First-principles data

r2SCAN run on Pt2Rh5 (I4/mmm), (001) face finished: work function = 5.58 eV
r2SCAN+DMFT at 600 K with no U on the anions run on CaTi2N3 (P-3m1), double counting: following, bands: r2scan, kelvin: 600, wavelength: 5000 finished: paramagnet's gap in DMFT's optics = 0.0 eV, reflectance at 5000 nm by DMFT = 92 %, absorption coefficient at 5000 nm by DMFT = 34.9 per μm, weight of the conductivity under 0.5 eV by DMFT, as a share of the bands' = 96 %, solar absorptance of a flat surface by DMFT = 60.3 %, daylight transmittance of a metal's 10 nm film by DMFT = 62 %
HSE06 run on K2SrCdSb2 (Pmc21) finished: lattice thermal conductivity along a at 300 K by the Boltzmann equation in HSE06 = 1.09 W/(m K), lattice thermal conductivity along b at 300 K by the Boltzmann equation in HSE06 = 0.59 W/(m K), lattice thermal conductivity along c at 300 K by the Boltzmann equation in HSE06 = 0.87 W/(m K), free path beyond which half of the heat is carried at 300 K by the Boltzmann equation in HSE06 = 13.4 nm, mean lattice thermal conductivity with one isotope of each element at 300 K by the Boltzmann equation in HSE06 = 0.85 W/(m K), share of the heat-carrying phonons' scattering that is by four-phonon collisions at 300 K by the Boltzmann equation in HSE06 = 9.2 %
r2SCAN run on O9Sr2V3 (Cc) finished: calculated band gap = 1.07 eV
optB86b-vdW run on InSbSe4 (P2/m) finished: formation energy = -0.23 eV per atom
Boltzmann equation in r2SCAN+U run on hübnerite (MnO4W) finished: share of the lattice thermal conductivity that is tunnelling between modes at 300 K by the Boltzmann equation in r2SCAN+U = 5.42 %, mean width of the phonons, as a share of their frequency, at 300 K by the Boltzmann equation in r2SCAN+U = 1.92 %
r2SCAN run on GaTeY2 (Cmcm), (010) face finished: surface energy = 0.27 J/m²
G₀W₀@r2SCAN run on AsO3Sc (Pnma) finished: calculated excess of the least direct gap over the band gap by G0W0, before the exciton = 0.46 eV
r2SCAN+U run on Ca4O11Ti4 (P1) finished: density = 3.87 g/cm³, energy above competing phases = 72 meV/atom
r2SCAN+U run on Mn2O7Y2 (Fd-3m) (remark: without scattering by spins) finished: lattice thermal conductivity along a at 300 K by the Boltzmann equation in r2SCAN+U = 5.82 W/(m K), lattice thermal conductivity along b at 300 K by the Boltzmann equation in r2SCAN+U = 5.82 W/(m K), lattice thermal conductivity along c at 300 K by the Boltzmann equation in r2SCAN+U = 5.82 W/(m K), lattice thermal conductivity in its best direction at 300 K by the Boltzmann equation in r2SCAN+U = 5.82 W/(m K), mean lattice thermal conductivity with one isotope of each element at 300 K by the Boltzmann equation in r2SCAN+U = 5.83 W/(m K)
r2SCAN+rVV10 run on FeSbTi (F-43m) finished: net magnetic moment = 0.33 μB per atom
r2SCAN+rVV10 run on BaBiPd2 (Pmmn) finished: density = 8.84 g/cm³, energy above competing phases = 19 meV/atom, cohesive energy = 4.08 eV/atom, states at Fermi level = 0.45 per eV per atom